## ordered Na₀.₅Li₀.₅TaO₃ (No. 71), ion: Li, by: vacancy, directions: 1
r2SCAN (on a learned potential's structures, which DFT didn't relax again where its forces were small, with any size correction from that potential's own relaxations) results
Li vacancy migration barrier: 0.65 eV

## lithium gallium iodide (LiGaI₃) (No. 12), ion: Li, by: vacancy, directions: 1
r2SCAN+rVV10 (on a learned potential's structures, which DFT didn't relax again where its forces were small, with any size correction from that potential's own relaxations) results
Li vacancy migration barrier: 0.46 eV

## lithium scandium oxide (LiScO₂) (No. 141), ion: Li, by: vacancy, directions: 1
r2SCAN (on a learned potential's structures, which DFT didn't relax again where its forces were small, with any size correction from that potential's own relaxations) results
Li vacancy migration barrier: 0.78 eV